Simulation summary

* cubic Na6MnBr8 (#225): r²SCAN+U+rVV10 mean Bader charge on sodium atoms 0.87 e, mean Bader charge on manganese atoms 1.36 e, mean Bader charge on bromine atoms -0.82 e
* monoclinic ScPtZn11 (#12): r²SCAN mean Bader charge on scandium atoms 1.56 e, mean Bader charge on platinum atoms -1.31 e, mean Bader charge on zinc atoms -0.02 e